With SevenNet-l3i5+D3(BJ) (machine-learned potential), we obtain for Rb2LaYO4 (space group P2/m) an arithmetic mean of the Voigt and Reuss shear moduli of 41.15 GPa, a Young's modulus (Voigt–Reuss–Hill average) of 104.9 GPa, a Poisson's ratio (Voigt–Reuss–Hill average) of 0.275, a longitudinal sound velocity v_l (polycrystalline) of 5.032 km/s, a transverse wave speed c_T in a polycrystalline solid of 2.803 km/s and a θ_D from elastic constants of 352.4 K.

With PET-OMat-S (machine-learned potential), we obtain for trigonal AgCoCu2Al6 (space group P3m1) an arithmetic mean of the Voigt and Reuss shear moduli of 58.07 GPa, a Young's modulus (Voigt–Reuss–Hill average) of 147.3 GPa, an elastic tensor component C11 of 181.9 GPa, an elastic tensor component C12 of 78.45 GPa, an elastic tensor component C13 of 53.81 GPa and an elastic tensor component C33 of 219.4 GPa.

Calculations on rhombohedral Cd6S5Te (space group R3) with PET-OMat-S (machine-learned potential) yield an arithmetic mean of the Voigt and Reuss shear moduli of 16.13 GPa, a Young's modulus (Voigt–Reuss–Hill average) of 43.62 GPa, an elastic tensor component C11 of 72.14 GPa, an elastic tensor component C12 of 41.31 GPa, an elastic tensor component C13 of 33.44 GPa and an elastic tensor component C33 of 80.43 GPa.

With SevenNet-l3i5 (machine-learned potential), we obtain for orthorhombic Li3NpSe4 (space group Fmmm) an arithmetic mean of the Voigt and Reuss shear moduli of 21.12 GPa, a Young's modulus (Voigt–Reuss–Hill average) of 54.04 GPa, a Poisson's ratio (Voigt–Reuss–Hill average) of 0.280, a longitudinal sound velocity v_l (polycrystalline) of 3.501 km/s, a transverse wave speed c_T in a polycrystalline solid of 1.937 km/s and a θ_D from elastic constants of 232.3 K.

Calculations on tetragonal ordered NiGe0.5Si0.5 (space group P4/nmm) with PET-OMat-S (machine-learned potential) yield an arithmetic mean of the Voigt and Reuss shear moduli of 45.38 GPa, a Young's modulus (Voigt–Reuss–Hill average) of 123.8 GPa, a Poisson's ratio (Voigt–Reuss–Hill average) of 0.363, a longitudinal sound velocity v_l (polycrystalline) of 5.381 km/s, a transverse wave speed c_T in a polycrystalline solid of 2.493 km/s and a θ_D from elastic constants of 361.2 K.

Calculations on rhombohedral MgCd2Sn2S5 (space group R-3m) (on the lattice of MgCd2Sn2Se5) with PBEsol yield an arithmetic mean of the Voigt and Reuss shear moduli of 9.71 GPa, a Young's modulus (Voigt–Reuss–Hill average) of 27.01 GPa, an elastic tensor component C11 of 69.74 GPa, an elastic tensor component C12 of 29.57 GPa and an elastic tensor component C13 of 23.27 GPa.

Calculations on orthorhombic YZr7 (space group Immm) with MACE-MPA-0 (machine-learned potential) yield an arithmetic mean of the Voigt and Reuss shear moduli of 35.13 GPa, a Young's modulus (Voigt–Reuss–Hill average) of 91.69 GPa, a Poisson's ratio (Voigt–Reuss–Hill average) of 0.305, a longitudinal sound velocity v_l (polycrystalline) of 4.477 km/s, a transverse wave speed c_T in a polycrystalline solid of 2.371 km/s and a θ_D from elastic constants of 272.9 K.

Calculations on cubic Sc2GeS4 (space group Fd-3m) (on the lattice of Sc2GeSe4) with SevenNet-0 (machine-learned potential) yield an arithmetic mean of the Voigt and Reuss shear moduli of 4.46 GPa, a Young's modulus (Voigt–Reuss–Hill average) of 12.79 GPa, an elastic tensor component C11 of 56.46 GPa, an elastic tensor component C12 of 20.31 GPa, an elastic tensor component C44 of 0.76 GPa and a Poisson's ratio (Voigt–Reuss–Hill average) of 0.434.

Calculations on orthorhombic CoAl2 (space group Fddd) with MACE-MPA-0 (machine-learned potential) yield an arithmetic mean of the Voigt and Reuss shear moduli of 59.02 GPa, a Young's modulus (Voigt–Reuss–Hill average) of 152.9 GPa, a Poisson's ratio (Voigt–Reuss–Hill average) of 0.296, a longitudinal sound velocity v_l (polycrystalline) of 6.684 km/s, a transverse wave speed c_T in a polycrystalline solid of 3.599 km/s and a θ_D from elastic constants of 499.7 K.

Calculations on WAu8 (space group I4/mmm) with MACE-MPA-0 (machine-learned potential) (remark: doubtful: it relaxed to a cell whose proportions differ from the given one's by over 8%) yield an arithmetic mean of the Voigt and Reuss shear moduli of 27.04 GPa, a Young's modulus (Voigt–Reuss–Hill average) of 76.27 GPa, an elastic tensor component C11 of 169.6 GPa, an elastic tensor component C12 of 122.1 GPa, an elastic tensor component C13 of 131.2 GPa and an elastic tensor component C33 of 166.0 GPa.

With PET-OMAD-S (machine-learned potential), we obtain for rhombohedral Ta7Li6 (space group R-3m) an arithmetic mean of the Voigt and Reuss shear moduli of 28.88 GPa, a Young's modulus (Voigt–Reuss–Hill average) of 78.79 GPa, an elastic tensor component C11 of 178.6 GPa, an elastic tensor component C12 of 135.5 GPa, an elastic tensor component C13 of 52.79 GPa and an elastic tensor component C33 of 106.3 GPa.

With SOGGA, we obtain for Ni3AuS (space group Pm-3m) an arithmetic mean of the Voigt and Reuss shear moduli of 38.94 GPa, a Young's modulus (Voigt–Reuss–Hill average) of 108.5 GPa, an elastic tensor component C11 of 374.8 GPa, an elastic tensor component C12 of 64.89 GPa, an elastic tensor component C44 of 7.17 GPa and a Poisson's ratio (Voigt–Reuss–Hill average) of 0.393.

Calculations on Sr2UMgO6 (space group Fm-3m) with PET-OMat-S (machine-learned potential) yield an arithmetic mean of the Voigt and Reuss shear moduli of 55.30 GPa, a Young's modulus (Voigt–Reuss–Hill average) of 142.1 GPa, an elastic tensor component C11 of 187.4 GPa, an elastic tensor component C12 of 71.69 GPa, an elastic tensor component C44 of 53.65 GPa and a Poisson's ratio (Voigt–Reuss–Hill average) of 0.285.

With PET-OMAD-S (machine-learned potential), we obtain for tetragonal Ta5Zr2 (space group I4/mmm) an arithmetic mean of the Voigt and Reuss shear moduli of 24.14 GPa, a Young's modulus (Voigt–Reuss–Hill average) of 68.11 GPa, an elastic tensor component C11 of 156.8 GPa, an elastic tensor component C12 of 123.7 GPa, an elastic tensor component C13 of 110.6 GPa and an elastic tensor component C33 of 143.9 GPa.

Calculations on Ba3GeO (space group Pm-3m) with SevenNet-0 (machine-learned potential) yield an arithmetic mean of the Voigt and Reuss shear moduli of 16.37 GPa, a Young's modulus (Voigt–Reuss–Hill average) of 42.80 GPa, an elastic tensor component C11 of 60.06 GPa, an elastic tensor component C12 of 25.46 GPa, an elastic tensor component C44 of 15.78 GPa and a Poisson's ratio (Voigt–Reuss–Hill average) of 0.307.

With MACE-MPA-0+D3(BJ) (machine-learned potential), we obtain for orthorhombic ScTiO3 (space group Pmn2_1) an arithmetic mean of the Voigt and Reuss shear moduli of 97.23 GPa, a Young's modulus (Voigt–Reuss–Hill average) of 249.1 GPa, a Poisson's ratio (Voigt–Reuss–Hill average) of 0.281, a longitudinal sound velocity v_l (polycrystalline) of 8.152 km/s, a transverse wave speed c_T in a polycrystalline solid of 4.500 km/s and a θ_D from elastic constants of 699.0 K.